DFT-r2SCAN run on B1 magnesium monoxide, B at the Mg position next to F at the O position (BMg–FO), in the q = 0 charge state (remark: such values missed their lab check, which had only other elements) finished: initial-state chemical shift of the Mg 2p binding energy with respect to the defect-free host, averaged over 2 atoms located 2.3 Å from the center of the defect = 0.41 eV, initial-state chemical shift of the Mg 2p binding energy with respect to the defect-free host, averaged over 2 atoms located 2.5 Å from the center of the defect = 0.06 eV, Mg 2p XPS binding energy shift from the pristine host (initial-state approximation, one atom 3.2 Å away from the defect center) = 0.23 eV, Mg 2p XPS binding energy shift from the pristine host (initial-state approximation, one atom 3.4 Å away from the defect center) = -0.06 eV, Mg 2p XPS binding energy shift from the pristine host (initial-state approximation, one atom 4.2 Å away from the defect center) = 0.39 eV